First-principles data

Ni₃F₈ (P2, monoclinic)
functional: r2SCAN+U
theoretical VBM–CBM gap: 1.06 eV

ErPt₃Si (P4mm, tetragonal)
functional: PBE
remark: 4f levels left out
theoretical VBM–CBM gap: 0.00 eV

FePSe (P2₁/c, monoclinic)
functional: r²SCAN
theoretical VBM–CBM gap: 0.29 eV

silicon carbide (Cm, monoclinic)
functional: PBE
theoretical VBM–CBM gap: 0.98 eV
expt.: SiC (hexagonal, c = 1.5117 nm, P63mc): band gap = 2.86 eV (300 K)

Rb₂FeAuF₆ (Fm3̄m, cubic)
functional: r2SCAN+U
theoretical VBM–CBM gap: 1.58 eV

AlAcO3 (Pm-3m)
functional: r²SCAN
theoretical VBM–CBM gap: 4.73 eV

RbBeSbF₆ (P2₁, monoclinic)
functional: HSE06
theoretical VBM–CBM gap: 6.77 eV

KSrBiF₆ (P3, trigonal)
functional: HSE06 with spin-orbit coupling
theoretical VBM–CBM gap: 5.90 eV

HgTlAs (Pnma, orthorhombic)
functional: HSE06
theoretical VBM–CBM gap: 0.00 eV

perovskite CaCrO₃
functional: HSE06
theoretical VBM–CBM gap: 2.06 eV

silver bismuth telluride (P3m1, trigonal)
functional: HSE06
theoretical VBM–CBM gap: 1.01 eV
expt.: AgBiTe2 (rocksalt (B1), Fm-3m): band gap = 0.3 eV

Ca₄Zr₃Ta₂F₃₀ (C2/m, monoclinic)
functional: PBE0
theoretical VBM–CBM gap: 8.37 eV

Na2ZnTiO4 (C2)
functional: evGW0
theoretical VBM–CBM gap: 6.21 eV

Ag2S3O10 (C2)
functional: r2SCAN+rVV10
theoretical VBM–CBM gap: 3.12 eV

AlSbI6 (C2/c)
functional: HSE06
theoretical VBM–CBM gap: 2.69 eV

Cs₂KAu₃P₂ (R3̄m, rhombohedral)
functional: HSEsol
theoretical VBM–CBM gap: 1.77 eV

lithium hexahydridoplatinate(IV) (Fm3̄m, cubic)
functional: HSE06
theoretical VBM–CBM gap: 3.90 eV

Mg2Nb2C (P-3m1)
functional: HSE06
theoretical VBM–CBM gap: 0.00 eV

tetragonal TlS (I4/mcm)
functional: HSE06
theoretical VBM–CBM gap: 0.95 eV
expt.: band gap = 0.9 eV

KY₂CuS₄ (Cmcm, orthorhombic)
functional: HSE06
theoretical VBM–CBM gap: 2.01 eV

Ba₄GaTe₅ (C2/m, monoclinic)
functional: HSE06
theoretical VBM–CBM gap: 2.08 eV

NaMo₃S₆ (P6₃22, hexagonal)
functional: r2SCAN+rVV10
theoretical VBM–CBM gap: 0.00 eV

Pd₅Au₂Hg (I4/mmm, tetragonal)
functional: PBE
theoretical VBM–CBM gap: 0.00 eV

NbTe₂Br₂ (C2/m, monoclinic)
functional: HSE06
theoretical VBM–CBM gap: 0.74 eV

MnGaB (Cmmm)
functional: r²SCAN
theoretical VBM–CBM gap: 0.00 eV

NaLi₂Zn₃P₃ (R3m, rhombohedral)
functional: HSE06
theoretical VBM–CBM gap: 1.87 eV

K₅AgP₂ (R3̄m, rhombohedral)
functional: HSE06
theoretical VBM–CBM gap: 1.72 eV

Tl₂HgO₂ (R3̄m, rhombohedral)
functional: HSE06
theoretical VBM–CBM gap: 1.78 eV

barium manganese niobate (P3̄m1, trigonal)
functional: PBE
theoretical VBM–CBM gap: 0.88 eV

Eu2SiS4 (P21/m)
functional: r2SCAN+rVV10
theoretical VBM–CBM gap: 0.19 eV

KSbSe₂ (C2/c, monoclinic)
functional: HSE06
theoretical VBM–CBM gap: 1.78 eV

magnesium hydride (Pa3̄, cubic)
functional: HSE06
theoretical VBM–CBM gap: 3.60 eV